DFT results

[HSE06 (partly with r2SCAN force constants) + T-matrix and Boltzmann transport] ZnInGaO₄ [No. 160], Mn substitutional on Zn, ordered structure, charge state +3, 2 unpaired electrons, phonon-carrier scattering neglected, defect concentration 1×10²⁰ cm⁻³, directionally averaged (remark: the same calculation in r2SCAN missed its lab check on dopants that give free carriers; leaves out scattering by the defect's spin or reorientation; the real, disordered material conducts heat much less well): lattice thermal conductivity at 300 K (with only the defect's mass change) = 24.5 W/(m K)
[HSE] h-BN, Mg substitutional on B, at the measured lattice, charge 0, spin 1/2, about C1 symmetry, nucleus: Mg with 4 N at 1.90 to 2.17 Å, part of the defect, 1.99 Å from the atom with the most spin (remark: the isotropic part lacks core polarization): principal ²⁵Mg hyperfine value (smallest in size) = 6.93 MHz, principal ²⁵Mg hyperfine value (middle in size) = 9.24 MHz, principal ²⁵Mg hyperfine value (largest in size) = 9.81 MHz
[HISS] hexagonal La2O3 [P-3m1], C on O's site, net spin 1 μB at charge +3 and 2 μB at charge +2, in a metastable form at charge +2 (remark: one charge is never the lowest (negative U); a lower electronic state was found; such values missed their lab check): vertical emission energy if radiative (electron capture at charge +3) = 0.11 eV, vertical photoionization energy (electron release from charge +2) = 2.51 eV
[LAK with a full core hole on r2SCAN geometries] Ga₂O₃ in the amorphous state, O atom (neighbours Ga at 1.83 Å (which has 4 O), Ga at 1.86 Å (4 O), Ga at 1.92 Å (5 O)), defect-free quenched configuration #5, spectral broadening 1 eV, measured ZnO peak used as the energy calibration standard (remark: not checked against measurements; a learned potential made the glass): peak cross-section of the O K-edge absorption (1st of 2 peaks) = 1.30 Mb, peak cross-section of the O K-edge absorption (2nd of 2 peaks) = 1.13 Mb
[r²SCAN] interstitial carbon near the 4H-SiC(0001)/Al₂O₃ interface, 4.0 Å from interface 2 on the amorphous Al₂O₃ side, C face (0001̄) of 4H-SiC, q = +2: 1 Al + 2 O bonds, q = -4: 5 Al bonds (remark: one site in one model; a metastable level in HSE06; the glass itself may hold the carrier; includes a wider rearrangement of the stack; not converged with the cell's size; its depth differs with its charge; the same calculation in HSE06 missed its lab check): transition level above valence band of 4H-SiC (0/-1) = 2.57 eV, transition level above valence band of 4H-SiC (-2/-3) = 1.76 eV
[HSE06 on r2SCAN geometries] amorphous In-Ga-Zn-O (In:Ga:Zn = 2:2:1), In atom (bonded to 5 O; 3.69 Å from the defect) at interstitial H (charge +1; as a hydroxyl; nearest metals In at 2.7 Å, Zn at 2.9 Å, In at 3.0 Å, Zn at 3.0 Å and In at 3.0 Å) (remark: such values missed their lab check, which had only other elements; a learned potential made the glass; includes a lasting rearrangement of the glass): quadrupole coupling C_Q of ¹¹⁵In = -120 MHz
[RPBE//rev-vdW-DF2] C₆H₆/Mo₃Si(110) (Si-terminated, Si precoverage 17.7 nm⁻²), 1.35 nm² of surface per periodic cell (remark: the same calculation in rev-vdW-DF2 missed its lab check on clean surfaces; the search may have missed a lower arrangement of the layer): adsorption energy (negative if bound) = 0.32 eV, change in adsorption energy from the clean surface (positive if weaker) = 0.07 eV
[LAK on r2SCAN geometries] amorphous InZnO_x (In/Zn = 2/1), O atom (bonded to 3 In and 1 Zn at 2.07 to 2.20 Å), non-defective cell, melt-quench realization 3 (remark: such values missed their lab check; a learned potential made the glass): quadrupole coupling C_Q of ¹⁷O = -2.58 MHz